First-principles data

interstitial O near the interface of SiO2 on 4H-SiC(11-20), 1.7 Å into the 4H-SiC from interface 2, bonded to 3 Si at charge +2, bonded to 1 C + 1 Si at charge -2
functional: r2SCAN
remark: one site in one model; includes a wider rearrangement of the stack; the same calculation in HSE06 missed its lab check
0/-2 trap level above the valence band edge of 4H-SiC: 2.53 eV